Simulation summary

Within r2SCAN+rVV10 with HSE06 band edges, P42/mnm CrO2(110) on C2/m AlWO4(20-1) (remark: this method failed a lab check: a barrier's change between two metals on one substrate) is found to have a Schottky barrier Φ_n of 1.42 eV and a Schottky barrier Φ_p of 0.908 eV.
Within r2SCAN+rVV10 with HSE06 band edges, the Ru(10-11)–1L SnS2 interface (remark: the sheet didn't stay whole; this method failed a lab check: a barrier's change between two contacts, against spectra) is found to have a Schottky barrier Φ_n of 0.897 eV and a Schottky barrier Φ_p of 1.57 eV.
P6/mmm YSi2(11-20) on Pmn21 Cu2ZnSiS4(010) was studied in r2SCAN+rVV10 with HSE06 band edges (remark: this method failed a lab check: a barrier's change between two metals on one substrate), where its Schottky barrier Φ_n equals 1.06 eV and its Schottky barrier Φ_p equals 1.64 eV.
Within r2SCAN+rVV10 with HSE06 band edges, P63/mmc RhTe(10-11) on I4/mmm Ca4As2O(101) (remark: this method failed a lab check: a barrier's change between two metals on one substrate) is found to have a Schottky barrier Φ_n of 1.21 eV and a Schottky barrier Φ_p of 0.652 eV.